{"compound": "Ni2Co2PtFe2", "space_group": "C2/m", "system": "at the lattice parameters of Fe2PtPd2Ni2", "method": "DFT-PBEsol", "total magnetic moment per atom [μB/atom]": 1.54}
{"compound": "AuPd3Fe", "space_group": "Cmcm", "system": "at the lattice parameters of FePd3Cu", "method": "DFT-PBEsol", "total magnetic moment per atom [μB/atom]": 0.80}
{"compound": "Co3Rh2", "space_group": "Fmmm", "system": "at a pressure of 10 GPa", "method": "WC", "total magnetic moment per atom [μB/atom]": 1.20}
{"compound": "MnBeSe2", "space_group": "I-42d", "method": "DFT-HSE06", "total magnetic moment per atom [μB/atom]": 0.00}
{"compound": "MnCu4In", "space_group": "F-43m", "system": "spins up-up-down-down", "method": "DFT-r2SCAN", "total magnetic moment per atom [μB/atom]": 0.00}
{"compound": "W2VS5Te", "space_group": "P3m1", "method": "r²SCAN+D3(BJ)", "total magnetic moment per atom [μB/atom]": 0.10}
{"compound": "Pd9MnTa2", "space_group": "P4/mmm", "method": "DFT-HSE06", "total magnetic moment per atom [μB/atom]": 0.42}
{"compound": "NiPt2Fe", "space_group": "P4/mmm", "system": "[110]–[001] shear strain: +6.75%", "method": "r²SCAN+SOC", "total magnetic moment per atom [μB/atom]": 1.26}